DFT results

| Crystal | Space group | System | Functional | Remark | Ionization energy [eV] |
|---|---|---|---|---|---|
| Li2HCl(11-20) | R-3m | 15.0 Å film | HSE06@PBE | - | 6.24 |
| BN (boron nitride) | - | (110) surface slab, about 9 Å thick | PBE | - | 6.65 |
| zinc blende SiGe(110) | - | 3.9 Å film, hydrogen-capped | LDA | - | 5.11 |
| HfSiO4 (hafnium orthosilicate) | Cmmm | (010) facet, 16.4 Å film | HSE06@PBE | - | 8.31 |
| 1T-SnSSe | - | atomically thin sheet, 1 layer | revPBE+D3(BJ) | doubtful | 5.89 |
| MoSe2 (molybdenum diselenide) | - | atomically thin sheet, under -1% of biaxial strain in its plane | PBE | - | 5.27 |
| SiO2 (silicon dioxide) | - | (0001) surface slab, about 7 Å thick | PBEsol | - | 8.53 |
| LiGaAsI | R3m | (11-20) surface, 12.4 Å film | PBE+D3 | - | 5.03 |